With r2SCAN, we obtain for Ba2GdO3Br (space group P4/nmm, tetragonal) a theoretical band gap of 3.54 eV.
Calculations on C6H4BaN2O5 (space group P-1, triclinic) with r²SCAN+rVV10 shifted to the HSE06 gap yield a photon energy at which the direct absorption coefficient reaches 1 μm⁻¹ of 4.55 eV, a theoretical absorption onset energy minus bandgap of 0.09 eV, a photon energy at which the direct absorption coefficient reaches 10 μm⁻¹ of 4.63 eV, an absorption coefficient at 589 nm from direct transitions of 0.00 per μm and a maximum theoretical PV efficiency for a 0.5-micrometer-thick absorber (direct absorption only) of 0.0 %.
Calculations on C9H7N3OS (space group P-1) with r²SCAN+rVV10 shifted to the HSE06 gap yield a theoretical absorption onset energy minus bandgap of 0.05 eV, a photon energy at which the direct absorption coefficient reaches 10 μm⁻¹ of 3.11 eV, an absorption coefficient at 589 nm from direct transitions of 0.00 per μm and a maximum theoretical PV efficiency for a 0.5-micrometer-thick absorber (direct absorption only) of 3.1 %.
With r2SCAN, we obtain for Cu2MgTiS4 (space group I-42m, tetragonal) an atomic volume of 19.6 Å^3/atom.